Simulation summary

| formula | space group | case | theory | remark | result |
|---|---|---|---|---|---|
| cubic Y2O3 | Ia-3 | Ge on Y's site next to N on O's site, charge +3, spin 1/2, on the Y site with 6 O at a mean 2.28 Å, about C1 symmetry, nucleus: Y with 5 O at 2.16 to 2.28 Å, 3.27 Å from the atom with the most spin | r2SCAN on HSE06 geometries | - | net spin on the atom (in its Voronoi cell) 0.003 electrons |
| CF₄ adsorbate on Pt(111) | - | - | detailed balance with unit sticking on rev-vdW-DF2 | this method missed its lab check on binding energies | log10 of the desorption rate constant in s⁻¹ (200 °C) 13.3; log10 of the desorption rate constant in s⁻¹ (300 °C) 13.4; log10 of the desorption rate constant in s⁻¹ (400 °C) 13.5 |
| quartz-type GeO₂ | - | Y on the Ge site (YGe), charge +2, spin 3/2, about C1 symmetry, nucleus: O with 1 Ge at 1.83 Å and 1 Y at 2.27 Å, 2.92 Å from the atom with the most spin | HSE06 | a lower, rearranged state exists; a state with opposed spins is lower; the ground state is unsure | principal ¹⁷O hyperfine value (smallest in size) 28.5 MHz; principal ¹⁷O hyperfine value (middle in size) 29.4 MHz; principal ¹⁷O hyperfine value (largest in size) -101 MHz; core-polarization part of the isotropic ¹⁷O hyperfine coupling 36.9 MHz |
| Ni3Si | Pm-3m | L12 structure, in shear on (111) along [11-2], other stresses relaxed | r2SCAN | past the first instability in r2SCAN | distance between the Ni-Si neighbours that the load stretches most (at 7% shear strain) 2.529 Å; distance between the Ni-Si neighbours that the load stretches most (at 10.5% shear strain) 2.573 Å; distance between the Ni-Si neighbours that the load stretches most (at 14% shear strain) 2.620 Å; distance between the Ni-Si neighbours that the load stretches most (at 14.9% shear strain) 2.633 Å; distance between the Ni-Si neighbours that the load stretches most (at 15.8% shear strain) 2.645 Å; distance between the Ni-Si neighbours that the load stretches most (at 17.5% shear strain) 2.670 Å |
| TaAl3 | I4/mmm | D022 structure, under a constant hydrostatic pressure of 8 GPa, in tension along [001], other stresses relaxed, stress and strain counted from the hydrostatic state | r2SCAN | - | lowest phonon frequency (over a small supercell's wavevectors without the translations, negative if imaginary, at 15% tensile strain) 1.43 THz |
| N₂ on hydroxyl-covered β-Ga₂O₃(010), terminal OH density 5.8 nm⁻², bridging OH density 5.8 nm⁻² | - | adsorbed as the whole molecule, 0.73 per square nanometre | r2SCAN+rVV10 | - | deformation energy of the surface 0.01 eV; deformation energy of the adsorbate 0.00 eV; interaction energy of the deformed adsorbate and surface -0.21 eV; nonlocal dispersion term of the adsorption energy -0.12 eV; zero-point energy change on adsorption 0.02 eV; highest harmonic wavenumber of the adsorbate 2422 cm-1 |
| corundum (Al₂O₃) | - | defect pair of Ca on the Al site and C on the Al site (CaAl–CAl), charge -3, spin 1/2, about C1 symmetry, nucleus: Al with 3 O at 1.77 to 1.86 Å and 1 C at 2.04 Å, 2.04 Å from the atom with the most spin | HSE06 | - | net spin on the atom (in its Voronoi cell) 0.013 electrons; net s spin on the atom (in its PAW sphere) 0.003 electrons; net p spin on the atom (in its PAW sphere) 0.004 electrons; net d spin on the atom (in its PAW sphere) 0.003 electrons |
| amorphous indium gallium oxide with an atomic In:Ga ratio of 1:2 | - | In atom (neighbours O at 2.03, 2.14, 2.16, 2.16, 2.20 and 2.34 Å; nearest metal Ga at 2.99 Å; 3.33 Å from the defect) at interstitial H (charge +1; as a hydroxyl; nearest metals Ga at 2.6 Å, Ga at 2.6 Å, Ga at 2.7 Å, Ga at 3.1 Å and In at 3.3 Å) | r2SCAN | such values missed their lab check, which had only other elements; a learned potential made the glass; includes a lasting rearrangement of the glass | quadrupole coupling C_Q of ¹¹⁵In 211 MHz; field-gradient asymmetry η 0.78 |
| In-doped CdTe (F-43m, 4.5×10²⁰ cm⁻³, 3.12% of Cd sites substituted) | - | periodically arranged neutral impurities, cell dimensions from r2SCAN+rVV10 for the undoped crystal, no spin-orbit interaction | r2SCAN | not checked against measurements; its carriers are neither clearly free nor bound | mean energy of the majority-spin In s level in the conduction band (above the valence band edge) 1.61 eV; bottom of the majority-spin In s level in the conduction band (above the valence band edge) 1.52 eV; top of the majority-spin In s level in the conduction band (above the valence band edge) 1.66 eV; filling of the majority-spin In s level in the conduction band 80 %; share on In of the majority-spin In s level in the conduction band 33 % |
| organosilicate glass (SiCOH) with 25% of its bridges as Si-CH₂-Si (Si₃₂C₁₆O₄₈H₃₂ model) | - | reaction Si-C + CH3OH → Si-OCH3 + H-C of one molecule with one Si-C bond, one bond selected for low E_product, r = 1.84 Å, θ(Si–C–X) = 106°/111°/117°, nearest neighbors of attacked Si: 3 O and 1 C, of leaving C: 2 H and 2 Si | transition-state theory on r2SCAN+rVV10 | not checked against measurements; the glass is a bond-switching model; no tunnelling or back reaction | log10 of the prefactor in s⁻¹ (including the zero-point term, 900 °C) 11.7 |
| isolated Zn adatom at the A step of stepped Os(0001) (square microfacet) | - | - | r2SCAN+rVV10 | - | distance to the nearest Os atom (at the step's foot) 2.60 Å; Bader charge (at the step's foot) 0.31 e; magnitude of its Hirshfeld spin moment (at the step's foot) 0.00 μB |
| α-cristobalite SiO2(101) with 4.9 single silanols per nm² | - | band of the bend of OH bonded to Si (mixed with the bend of OH bonded to Ga; the lower in wavenumber of 2 such; 2 modes per cell) at the reacting site before the step Ga-O-H* + HfCl4 → Ga-O-HfCl3* + HCl (earlier: GaMe3 binds at O-H and loses Me as CH4, then H2O replaces the grafted group's Me with OH, releasing CH4 (twice)), 1.6 nm² cell | PBEsol | not checked against measurements; another conformer than in r2SCAN+rVV10 | infrared intensity (per cell, field normal to the surface) 30 km/mol |
| the reaction Rh(EtCp)(chd)* → Rh(EtCp)* + chd* on Rh(100) | - | chd: 1,3-cyclohexadiene | harmonic transition-state theory on rev-vdW-DF2 | this method missed its lab check on barriers; the path may rise further; only an estimate, as no saddle converged | log10 of the forward rate constant in s⁻¹ (200 °C) 10.8; log10 of the forward rate constant in s⁻¹ (300 °C) 11.1; log10 of the forward rate constant in s⁻¹ (400 °C) 11.3; log10 of the backward rate constant in s⁻¹ (300 °C, per site at unit coverages) -11.7; log10 of the reaction probability per collision from the gas (300 °C) 0.0 |
| amorphous phase of In-Ga-Zn-O with 1:2:1 cation stoichiometry | - | O atom (of a hydroxyl; neighbours Ga at 1.90 Å (which has 4 O), In at 2.27 Å (6 O), In at 2.60 Å (6 O); H at 0.973 Å; 0.97 Å from the defect) at interstitial H (charge -1; as a hydroxyl; nearest metals Ga at 2.5 Å, In at 2.7 Å, In at 3.0 Å, Ga at 3.1 Å and Zn at 3.1 Å) | LAK on r2SCAN geometries | such values missed their lab check; a learned potential made the glass; it may ionize in a larger cell; metals trap two of the electrons, and in HSE06 such forms are almost never as stable as charge +1 | quadrupole coupling C_Q of ¹⁷O -6.56 MHz; field-gradient asymmetry η 0.66 |
| NH₂/NH-terminated β-Si₃N₄(0001) (6.0 NH₂ nm⁻², 6.0 NH nm⁻²) | - | band of the symmetric N-H stretch of hydrogen-bonded NH2 bonded to Hf and Si (one mode per cell) at the reacting site after the step N-H* + HfI4 → N-HfI3* + HI, supercell cross-section 1.5 nm² | r2SCAN+rVV10 | not checked against measurements; the product may have lower forms | infrared intensity (per cell, field normal to the surface) 0.0 km/mol |
| shorted Mo(110)/w-Al₀.₆₇Sc₀.₃₃N(0001)/W(110) stack, listed bottom/film/top | - | 8 cation planes thick, ordered alloy with zigzag chains of the rarer cation, bcc Mo and bcc W strained to fit the film, abrupt single-domain model, polarized away from the top interface, planes counted from the interface that the polarization points away from | r2SCAN+rVV10 | not checked against measurements | out-of-plane polar cation-anion offset in cation plane 1 0.54 Å; out-of-plane polar cation-anion offset in cation plane 2 0.52 Å; out-of-plane polar cation-anion offset in cation plane 3 0.52 Å; out-of-plane polar cation-anion offset in cation plane 4 0.52 Å; out-of-plane polar cation-anion offset in cation plane 5 0.52 Å; out-of-plane polar cation-anion offset in cation plane 6 0.52 Å |
| NiSi | No. 62 | substitutional Al-Al pair on Si sites, MnP prototype, 96-site cell, d_pair = 2.72 Å, d_sites = 2.65 Å, 2 host atoms neighboring both defects | r2SCAN | - | change in the relaxation volume on pairing 0.2 Å³; largest displacement of a host atom 0.13 Å; Bader charge of Al 1.87 e; shortest Al-Ni distance 2.37 Å; displacement of Al off the lattice site 0.09 Å |
| OH-functionalized amorphous HfO₂ (6.7 groups/nm²) | - | reaction O-AlCl2* + H2O → O-AlCl(OH)* + HCl (co-reactant's ligand exchange; following O-H* + AlCl3 → O-AlCl2* + HCl; the grafted Al is bonded to one O and one OH of the surface), slab area 1.19 nm² per cell | r2SCAN+rVV10 | one patch of a glass that a learned potential made | change in the cell's outward dipole (after the step, with any gaseous product gone, from the surface before the step) 0.29 e Å |
| amorphous gallium zinc oxide with an atomic Ga:Zn ratio of 2:1 | - | O atom (bonded to 1 Ga and 3 Zn at 1.92 to 2.16 Å), no defects, quench #4 | r2SCAN | such values missed their lab check; a learned potential made the glass; the sign means little, as η is near 1 | quadrupole coupling C_Q of ¹⁷O -1.49 MHz; field-gradient asymmetry η 1 |
| PtAl₂ | No. 225 | unsupported (110) film with a thickness of 2.29 nm, made, conduction along [11̄0] at 300 K, 11 atomic planes thick | r2SCAN | not checked against measurements | ballistic conductance per width (Fermi level shifted by -0.2 eV) 20.2 G₀/nm; ballistic conductance per width (Fermi level shifted by -0.1 eV) 20.9 G₀/nm; ballistic conductance per width (Fermi level shifted by +0.1 eV) 20.8 G₀/nm; ballistic conductance per width (Fermi level shifted by +0.2 eV) 21.0 G₀/nm |
| wurtzite GaN | - | defect pair of a N vacancy and Zn on the Ga site (VN–ZnGa), charge +1, spin 1/2, about Cs symmetry, nucleus: Ga with 4 N at 1.93 to 1.98 Å, 3.07 Å from the atom with the most spin, mean of 2 alike | HSE06 | this charge is never the stable one; rough, as it's sensitive to the k-mesh; the isotropic part lacks core polarization | principal ⁶⁹Ga hyperfine value (smallest in size) 19.1 MHz; principal ⁶⁹Ga hyperfine value (middle in size) 19.4 MHz; principal ⁶⁹Ga hyperfine value (largest in size) 24.0 MHz |
| the gas-phase insertion Pt(CH3)2(cod) + SiHCl → Pt(SiHClCH3)(CH3)(cod) | - | cod: 1,5-cyclooctadiene | ωB97X-D3(BJ) | - | reaction entropy at 298 K and 1 bar -169.8 J/(mol K); zero-point contribution to the reaction enthalpy 10.5 kJ/mol |
| SiC | F-43m | P on Si's site at the Si core of the Lomer edge dislocation, Burgers vector 1/2⟨110⟩, line along ⟨110⟩, glide plane (001), core structure: 5/7 ring, one defect per 12.3 Å of line | HSE06 on r2SCAN geometries | the same calculation in r2SCAN missed its lab check in Si; the crystal between the cell's cores is strongly sheared | binding energy to the dislocation (positive if they attract, charge +1) 0.80 eV |
| Mg_Hf point defect close to the interface of amorphous HfO₂ on amorphous SiO₂ | - | at a depth of 0.2 Å in amorphous SiO₂ from interface 2, 7-fold coordinated by O | TASK | one site in one model; shallow levels aren't counted; includes a wider rearrangement of the stack | stable charge with the Fermi level at the VBM of amorphous HfO2 0.00 e; stable charge with the Fermi level at the CBM of amorphous HfO2 -2 e |
| wurtzite ZnO | No. 186 | C on the O site (CO), C relaxed into a vacancy–C_i-like complex with q = +4, phonon–electron scattering omitted, directional avg. | r2SCAN + T-matrix and Boltzmann transport | this method missed its lab check on dopants that give free carriers; the defect's scattering is probably a little low; rough, as an atom is too loosely held to be harmonic | lattice thermal conductivity at 300 K (1e17 defects/cm³) 47.8 W/(m K); lattice thermal conductivity at 300 K (1e18 defects/cm³) 45.2 W/(m K); lattice thermal conductivity at 300 K (1e19 defects/cm³) 33.0 W/(m K); lattice thermal conductivity at 300 K (1e20 defects/cm³) 13.5 W/(m K) |
| the reaction AlH2F* → AlHF* + H* on Al-terminated Ni2Al3(10-11) | - | - | harmonic transition-state theory on rev-vdW-DF2 | this method missed its lab check on barriers | log10 of the forward rate constant in s⁻¹ (200 °C) 8.8; log10 of the forward rate constant in s⁻¹ (300 °C) 9.5; log10 of the forward rate constant in s⁻¹ (400 °C) 10.1; log10 of the backward rate constant in s⁻¹ (300 °C, per site at unit coverages) 9.5; log10 of the reaction probability per collision from the gas (300 °C) 0.0 |
| interstitial C at the Σ5 (210)[001] symmetric tilt grain boundary in fcc Cu | - | GB coverage: 1 C/(0.14 nm²), loading: tension along the GB normal, T: 0 K, lateral lattice: fixed, bicrystal: 30 sites, min. width: 3.6 Å, GB spacing: 12 Å, strain reference: clean bicrystal length | r2SCAN | - | distance between the Cu-Cu neighbours that the load stretches most (at the highest stress) 3.11 Å; radius of the largest void, to the nearest nucleus (at the highest stress) 1.8 Å; largest lateral slip between neighbouring atoms (at the highest stress) 0.1 Å |
| H-covered Ru(0001) (θ = 1 ML, fcc sites) | - | surface Ru atom (bonded to 3 H and 9 Ru, and to P of the adsorbate; 0.4 Å above the adsorbate-free surface's top heavy atom) beside intact adsorbed PCl3, surface coverage 0.99 nm⁻² | r2SCAN+rVV10 | - | shortest bond length Ru-H 1.81 Å; longest bond length Ru-H 1.82 Å; shortest bond length Ru-Ru 2.76 Å; longest bond length Ru-Ru 2.99 Å; bond length Ru-P (to the adsorbate) 2.22 Å |
| Mo(C₆H₆)₂* → Mo(C₆H₆)* + C₆H₆* on Mo(110) precovered with 4.6 O atoms/nm² | - | cell cross-section 1.75 nm^2 | RPBE//rev-vdW-DF2 | the path may rise further; only an estimate, as no saddle converged | activation barrier from the adsorbed reactant 0.78 eV |
| WO₂Cl₂* dissociation to WO₂Cl* + Cl* over Cl-precovered (8.0 nm⁻²), Si-terminated tetragonal WSi₂(112) | - | cell cross-section 1.24 nm^2 | RPBE//rev-vdW-DF2 | the surface itself rearranges; the layer rearranges into a higher form than its reference, and a lower one may exist; an adsorbed state may be short-lived; the layer has a lower arrangement that the search missed; the saddle has no imaginary mode on a rigid slab; may include a further rebuilding of the surface; the reactant is unbound in this method, so this means little | activation barrier from the adsorbed reactant 0.16 eV |
| zircon-type ZrSiO₄ | - | defect pair of N on the O site and F on the O site (NO–FO), charge +1, spin 1/2, about Cs symmetry, nucleus: Zr with 6 O at 2.07 to 2.25 Å, 1 N at 2.22 Å and 1 F at 2.61 Å, 2.22 Å from the atom with the most spin | r2SCAN on HSE06 geometries | the isotropic part lacks core polarization; in a test radical the isotropic part was over 25% off the all-electron value | axial ⁹¹Zr hyperfine coupling b (A∥ = a + 2b) 1.16 MHz |
| gas-phase reaction e + CHF₂CF₂CHF₂ → CHF₂CF₂CF₂ + H⁺ + 2e | - | parent molecule: 1,1,2,2,3,3-hexafluoropropane | CCSD(T)//ωB97X-D3(BJ) | - | thermochemical threshold energy at 0 K 17.99 eV |